When Mg_{Sc} in NaScP2S6 in No. 43 (1 out of 4) is calculated with LDA (remark: doubtful), the total magnetic moment per cell is 0.201 μ_B and the highest spin magnetic moment among all atomic sites is 0.025 μ_B.

We ran PBEsol on Pb_{In} in thortveitite-type indium disilicate (1 out of 6) and found that its total magnetic moment per cell is 0.974 μ_B and its highest spin magnetic moment among all atomic sites is 0.190 μ_B.

When V_{K} (q = 0) (6-fold site) in K2AsHF6 in No. 1 (supercell of 30 atoms) is calculated with LDA, the total magnetic moment per cell is 1 μ_B and the highest spin magnetic moment among all atomic sites is 0.277 μ_B.

We ran r2SCAN+rVV10 on Co_{Fe} (site 2 of 2) in HFeO2 in No. 1 (1 out of 16) and found that its total magnetic moment per cell is 1 μ_B and its highest spin magnetic moment among all atomic sites is 3.949 μ_B.

We ran AM05 on Bi_{Se} in CuGa2AsSe2 in No. 119 (1 out of 10) (remark: doubtful: the moment doesn't fit the electron count, so bands are partly filled on this k-mesh) and found that its total magnetic moment per cell is 0.545 μ_B and its highest spin magnetic moment among all atomic sites is 0.106 μ_B.

We ran MS1 on W_{Mo} in MoInF6 in No. 148 (1 out of 4) and found that its total magnetic moment per cell is 6 μ_B and its highest spin magnetic moment among all atomic sites is 2.597 μ_B.

When O_{i} (q = 0) in TlCuBiCl6 in No. 5 (supercell of 27 atoms) is calculated with r2SCAN, the total magnetic moment per cell is 3 μ_B and the highest spin magnetic moment among all atomic sites is 0.588 μ_B.

When Ti_{V} (9-fold site) in MgV4O10 in No. 38 (1 out of 12) is calculated with HISS, the total magnetic moment per cell is 5 μ_B and the highest spin magnetic moment among all atomic sites is 0.771 μ_B.

We ran HSE06 on In_{Ge} in Na2GeHfSe4 in No. 10 (1 out of 4) (remark: doubtful) and found that its total magnetic moment per cell is 0.497 μ_B and its highest spin magnetic moment among all atomic sites is 0.073 μ_B.

When Li_{i} (q = 0) in Na2Li2ZrO4 in No. 12 (supercell of 27 atoms) is calculated with PBEsol (remark: doubtful: two programs disagree under PBEsol), the total magnetic moment per cell is 0.926 μ_B.

We ran BEEF-vdW on P substituting for Se in YSeF in Pnma (1 in 8) and found that its total magnetic moment per cell is 1.001 μ_B and its highest spin magnetic moment among all atomic sites is 0.314 μ_B.

We ran BLYP+U on Li_{i} (q = 0) in Y6VO12 in No. 148 (supercell of 38 atoms) (remark: doubtful: a missing or small moment may come from starting with too little spin, or none) and found that its total magnetic moment per cell is 0.001 μ_B and its highest spin magnetic moment among all atomic sites is 0.000 μ_B.